cubic perovskite CsPbI3
functional: r2SCAN
electron band mass: 0.18 m_e

gamma-WO3, under uniaxial strain of +2% in the [010] direction
functional: PBEsol
remark: doubtful
electron band mass: 0.38 m_e
lab value: unstrained WO3 (P21/c): electron mass 0.9 m_e (298 K, approximate value)

ordered HfSn0.5Si0.25Ge0.25O4 (Pmmm, No. 47), under uniaxial strain of -0.5% in the [010] direction
functional: PBE
electron band mass: 0.35 m_e

Au1 Cs1 (Pm-3m, No. 221)
functional: optB88-vdW
electron band mass: 0.22 m_e

Ga4 Se7 Sn1 (Pc, No. 7), +1% uniaxial deformation along [001], cell otherwise fixed
functional: r2SCAN
electron band mass: 0.29 m_e

Ga5 In1 N6 (Cm, No. 8), biaxially strained by -0.5% in the (001) plane
functional: PBEsol
electron band mass: 0.14 m_e

In3 N4 Y1 (C2/m, No. 12)
functional: PBEsol
remark: doubtful: the gap is so narrow that the bands may be inverted
electron band mass: 0.07 m_e

KPS3 (C2/m)
functional: mBJ
remark: doubtful
electron band mass: 2.71 m_e

Al1 Ga1 N6 Sc4 (C2/m, No. 12), biaxially strained by +2.4% in the (001) plane
functional: PBEsol
electron band mass: 0.35 m_e

ordered Al0.5Ga1.5O3 (R-3, No. 148)
functional: LAK
electron band mass: 0.30 m_e

IrHf2NbO8 (Cmm2)
functional: LDA
remark: doubtful
electron band mass: 0.62 m_e

ordered AlP0.5As0.5 (R3m, No. 160)
functional: PBEsol
electron band mass: 0.31 m_e

inverse spinel Mg2SnO4 (Imma, No. 74)
functional: LDA
electron band mass: 0.29 m_e

ordered Cd0.5Zn0.5S0.5Se0.5 (P3m1, No. 156), biaxially strained by +1.5% in the (0001) plane
functional: PBEsol+D3(BJ)
electron band mass: 0.10 m_e

sarcopside-type Ni3P2O8 (P21/c, No. 14)
functional: PBEsol
remark: doubtful
electron band mass: 5.45 m_e

ordered Cd0.5Zn0.5Te (P-4m2, No. 115), biaxially strained by -1.2% in the (110) plane
functional: PBE+D3(BJ)
electron band mass: 0.08 m_e

Hf1 S1 Se1, 2D form, uniaxial Δa/a0 = +1.6%, with a the shortest lattice vector
functional: PBEsol
remark: doubtful
electron band mass: 0.35 m_e

La2Mn2O7 (Fd-3m), on the lattice of Y2Mn2O7
functional: PBEsol
electron band mass: 0.63 m_e

ordered Ga0.5In1.5O3 (Cm, No. 8), biaxially strained by +0.8% in the (001) plane
functional: LDA
electron band mass: 0.16 m_e

Al2SeS, sheet, +1.5% biaxial strain in its plane
functional: revPBE
electron band mass: 0.49 m_e

Al1 Ga1 In4 P6 (Cm, No. 8), under uniaxial strain of -1.5% in the [100] direction
functional: r2SCAN
electron band mass: 0.14 m_e

Si2GeO6 (C222), -1% biaxial strain in the (010) plane
functional: mBJ
electron band mass: 0.63 m_e

TaPV2O10 (P4)
functional: PBE
remark: doubtful
electron band mass: 4.01 m_e

ordered Hg0.5Zn0.5S (P63mc, No. 186), at 4.5 GPa
functional: r2SCAN
electron band mass: 0.12 m_e

ordered Sn0.25Ge0.25Si0.5O2 (C2, No. 5), biaxially strained by +2.4% in the (100) plane
functional: LDA
remark: doubtful: it relaxed to a cell whose proportions differ from the given one's by over 8%
electron band mass: 0.53 m_e

ordered In0.5Ga0.5AlO3 (Cm, No. 8), [001], [010] shear strain component = +2.25%
functional: PBEsol
electron band mass: 0.29 m_e

Sc2InN3 (P-3m1)
functional: PBEsol
electron band mass: 0.33 m_e

Sc3GaAl2N6 (Amm2), -2.4% biaxial strain in the (100) plane
functional: PBEsol
electron band mass: 0.60 m_e

Ge1 O4 Ti1 (P21/c, No. 14)
functional: PBEsol
electron band mass: 1.12 m_e

Al1 Cd1 In1 S4, 2D form
functional: PBE+D3(BJ)
electron band mass: 0.22 m_e

SnSi5C6 (P3m1), +3% uniaxial strain along [11-20], other dimensions held
functional: LDA
electron band mass: 0.39 m_e

ordered Ge0.375Si0.625 (Cm, No. 8), under uniaxial strain of +1% in the [100] direction
functional: LDA
electron band mass: 0.27 m_e